Simulation summary

elementary step CO2* + * → CO* + O* on Pt(111) / rev-vdW-DF2 / O-C separation at the saddle point for the dissociating bond 1.96 angstrom / absolute value of the transition-state imaginary frequency, frozen slab 282 1/cm / q_ads(TS), net Bader charge -0.61 e / zero-point energy correction to the forward activation energy -0.06 eV